DFT results

monoclinic Pt2La5Ge5 in C2/m | DFT-r2SCAN | avg. Bader vol. (La) 23.1 Å³ | avg. Bader vol. (Pt) 25.6 Å³ | avg. Bader vol. (Ge) 27.7 Å³
BaCr2PaO8 in P-1 | r2SCAN+U | E above hull 196 meV per atom | ρ 4.72 g/cm³ | formation enthalpy with spin-orbit coupling -2.721 eV/atom
trigonal ZnPt2Sc3 in P-3m1 | DFT-r2SCAN | small-sphere absorption in water over the 400–700 nm range 26 μm²/μm³ | small-sphere absorption in water over the 700–1350 nm range 6.1 μm²/μm³
tetragonal PtRh3La2P4 in P-4m2 | DFT-r2SCAN | fractional change in magnetic moment per fractional change in volume 1.94 | bulk modulus 158 GPa
monoclinic Sc8As4Se3 in C2/m | DFT-r2SCAN | n(Sc 3d) per atom summed over filled states 1.9 | Sc 3d-band center vs. EF (occupied states) -2.85 eV | n(As 4s) per atom summed over filled states 1.6 | As 4s-band center vs. EF (occupied states) -11.52 eV | n(As 4p) per atom summed over filled states 4.1 | As 4p-band center vs. EF (occupied states) -3.36 eV
tetragonal NiCuTl2Cl6 in I4/mmm | r2SCAN+U | E above hull 37 meV per atom | ρ 5.30 g/cm³ | formation enthalpy with spin-orbit coupling -0.942 eV/atom
C5H7ClN2NiO4 in Pna21 | r2SCAN+rVV10 | calculated direct band gap 1.85 eV
monoclinic ReRb2F7 in C2/c | DFT-r2SCAN | magnitude of the spin contribution to the rhenium magnetic moment in the presence of SOC 0.96 μB
orthorhombic CoLa2Se in Cmcm | r2SCAN+rVV10 | ⟨q_Bader⟩(La) 1.35 e | ⟨q_Bader⟩(Co) -1.15 e | ⟨q_Bader⟩(Se) -1.54 e
orthorhombic TiNa2GeS5 in Cmc21 | DFT-r2SCAN | E above hull 32 meV per atom | atomization energy per atom 3.97 eV/atom | ρ 2.82 g/cm³
monoclinic Zr4Hf3P8 in C2/m | DFT-r2SCAN | n(Hf 5d) per atom summed over filled states 3.0 | n(Zr 4d) per atom summed over filled states 3.0 | n(P 3p) per atom summed over filled states 3.8 | P 3p-band center vs. EF (occupied states) -3.70 eV
trigonal ordered ZnTe0.8Se0.2 in P3m1 | r2SCAN+rVV10 | n(Zn 3d) per atom summed over filled states 10 | occupied Zn 3d band center relative to the valence band maximum -7.06 eV | n(Te 5s) per atom summed over filled states 1.9 | occupied Te 5s band center relative to the valence band maximum -11.34 eV | n(Te 5p) per atom summed over filled states 5.1 | occupied Te 5p band center relative to the valence band maximum -2.61 eV
trigonal Cu3FrS2 in P-3m1 | r2SCAN+rVV10 | V/N 27.2 Å3/atom
Sr2Au4In3Bi in P-4m2 | DFT-r2SCAN | partial DOS of Sr 4d states at EF per eV and Sr atom 0.48 | partial DOS of Au 5d states at EF per eV and Au atom 0.095 | partial DOS of In 5s states at EF per eV and In atom 0.090 | partial DOS of In 5p states at EF per eV and In atom 0.61 | partial DOS of Bi 6s states at EF per eV and Bi atom 0.072 | partial DOS of Bi 6p states at EF per eV and Bi atom 0.41
K2SO3 in P-3m1 | DFT-HSE06 | calculated bandgap 6.38 eV
Sc6Ag5Sn in Immm | DFT-r2SCAN | C44 50.4 GPa | C55 13.0 GPa | C66 52.9 GPa
NH4N5 in Pcca | r2SCAN+rVV10 | average electron effective mass 4.50 m₀
rhombohedral NaO8 in R-3m | DFT-r2SCAN | fractional change in magnetic moment per fractional change in volume 0.14 | bulk modulus 13.6 GPa
cubic GaY in Pm-3m | DFT-r2SCAN | lightness (L*) 83 | colour parameter a* 1 | CIE b* -3 | chroma (C*ab) 3
tetragonal W2Ta5Ti in I4/mmm | DFT-r2SCAN | avg. Bader vol. (Ti) 11.1 Å³ | avg. Bader vol. (Ta) 17.7 Å³ | avg. Bader vol. (W) 19.4 Å³
UCuSb2 in P21/m | DFT-r2SCAN | Sb 5s-band center vs. EF (occupied states) -9.65 eV | n(Sb 5p) per atom summed over filled states 3.4 | Sb 5p-band center vs. EF (occupied states) -3.18 eV
tetragonal CoCu2SiS4 in I-42m | r2SCAN shifted to the HSE06 gap | calculated blueshift of the absorption onset from the bandgap 0.32 eV | direct-transition absorption onset at α = 10 × 10⁴ cm⁻¹ 2.52 eV | coefficient of direct absorption for 589 nm light 0.00 per μm | ideal solar cell efficiency η (thickness L = 0.5 μm, direct absorption) 13.6 %
cubic Mg3Y in Pm-3m | DFT-r2SCAN | real permittivity ε′ at 633 nm -5.6 | imaginary permittivity ε″ at 633 nm 10
monoclinic Fe2AgS3 in P21/c | r2SCAN shifted to the HSE06 gap | refractive index at 589 nm for light polarized along b 3.14 | RI at 589 nm (60° from the c axis) 3.34 | real part of the refractive index at 589 nm with the electric field 29° off the a axis 3.39